Computed values

Q: What does B3LYP-D4/C-PCM with no outer waters give for the aqueous [In(C3H3NS)(H2O)5]³⁺ ion (octahedral, singlet, ligand bound by 1 ring N; ligand, in any protonation state: thiazole)?
A: The bond length d(In–N) to the ligand's ring donor atom is 2.193 angstrom, the shortest In–OH2 bond length is 2.210 angstrom and the longest In–O(H2O) bond is 2.216 angstrom.

Task: estimate the B3LYP-D4/C-PCM with no outer waters result for aqueous [In(C3H4N2)(H2O)5]³⁺ (octahedral, singlet, ligand bound by 1 ring N, protonated at ring N; ligand, in any protonation state: pyrazole) (remark: a structure keeps a stray imaginary mode).
Answer: bond length d(In–N) to the ligand's ring donor atom 2.173 angstrom, shortest In–OH2 bond length 2.199 angstrom and longest In–O(H2O) bond 2.225 angstrom

Q: What does B3LYP-D4/C-PCM with no outer waters give for aqueous-phase [In(CHN4)(H2O)5]2+ (octahedral, singlet, ligand bound by 1 ring N; ligand, in any protonation state: tetrazolate)?
A: The bond length d(In–N) to the ligand's ring donor atom is 2.168 angstrom, the shortest In–OH2 bond length is 2.206 angstrom and the longest In–O(H2O) bond is 2.234 angstrom.

Q: What does B3LYP-D4/C-PCM with no outer waters give for aqueous [In(C2H3N3)(OH)(H2O)4]²⁺ (octahedral, singlet, ligand bound by 1 ring N, protonated at ring N; ligand, in any protonation state: 1,2,4-triazole)?
A: The bond length d(In–N) to the ligand's ring donor atom is 2.231 angstrom, the In–O distance to the hydroxido ligand is 2.048 angstrom and the In–O distance to the aqua ligand is 2.259 angstrom.